Computed values

* CH3CH(CH2)N on Co/Si-terminated CoSi2(110): rev-vdW-DF2 net Bader charge on the adsorbate -2.00 e, work function change on adsorption (one adsorbate per 1.21 nm²) -0.50 eV, highest harmonic wavenumber of the adsorbate 3021 cm-1
* adsorbed CH3 on Ru(0001) bearing 1.3 preadsorbed 1,5-cyclooctadiene (cod) molecules per nm², 1.59 nm² cell, cod: 1,5-cyclooctadiene: rev-vdW-DF2 net Bader charge on the adsorbate -0.33 e, work function change on adsorption -0.14 eV, highest harmonic wavenumber of the adsorbate 2722 cm-1